Q: What does r²SCAN+rVV10 give for amorphous Si78Li16Ti6 oxide (remark: a learned potential made the glass)?
A: The gravimetric density is 2.359 g/cc, the modulus of elasticity in tension is 65.1 GPa, the mean coordination of the cations is 3.97, the average bond length d<sub>avg</sub> is 1.694 Å and the formation energy relative to the pure elements is -2.93 eV/atom.

Task: estimate the r²SCAN with HSE06's shift result for amorphous B<sub>0.36</sub>Mg<sub>0.36</sub>Al<sub>0.28</sub>O<sub>1.32</sub> (remark: a learned potential made the glass).
Answer: calculated Tauc optical gap 5.83 eV and RI at 633 nm 1.607

Task: estimate the a learned potential result for amorphous Ge24Sb22Si6Te34.6S13.4.
Answer: specific mass 4.977 g/cc, total atomic number density 31.78 atoms/nm³ and mean coordination number ⟨r⟩ 3.016

Task: estimate the r²SCAN with HSE06's shift result for melt-quenched amorphous Al₀.₉₂Y₀.₀₈OxNy (N/(N+O) = 0.27) (remark: a learned potential made the glass).
Answer: calculated Tauc optical gap 4.77 eV and RI at 633 nm 1.825